At the rev-vdW-DF2 level, adsorbed Co(CH3C(O)CC(CH3)O) fragment on the mixed Co–Si-terminated (110) facet of CoSi2 shows a minimum bond length from adsorbed-species cobalt to surface silicon of 2.35 Å, a shortest bond between an Co atom of the adsorbate and an Co atom of the surface of 2.59 Å, a minimum bond length from adsorbed-species oxygen to surface silicon of 1.73 Å, a minimum bond length from adsorbed-species carbon to surface cobalt of 2.06 Å, a max. C-C bond length (adsorbate) of 1.50 Å and a longest C-O bond length in the adsorbate of 1.37 Å.
At the vdW-DF2 level, CoCp2 adsorbed on bare NiSi(010), in the setting Pnma, whose b is the shortest axis (undissociated, 0.89 molecules/nm²) (remark: the slab relaxes otherwise than in r2SCAN+rVV10; partly dissociated, with a bond stretched by over 18%; the thin slab distorts; the surface is metastable, as it has a lower form; a bond of the surface opens) shows a min. d(Co–Si), adsorbate Co to surface Si of 2.33 Å.
According to rev-vdW-DF2, Co(Me-amd)2 adsorbed on Co/Si-terminated CoSi(100) precovered with 2.6 N(CH3)2 per nm² (1.56 nm² cell, Me-amd: N,N'-dimethylacetamidinate) has a minimum bond length from adsorbed-species cobalt to surface silicon of 2.21 Å, a shortest bond between an Co atom of the adsorbate and an Co atom of the surface of 2.54 Å, a minimum bond length from adsorbed-species nitrogen to surface cobalt of 1.96 Å, a minimum bond length from adsorbed-species nitrogen to surface silicon of 1.88 Å, a longest Co-N bond length in the adsorbate of 2.25 Å and a longest C-N bond length in the adsorbate of 1.47 Å.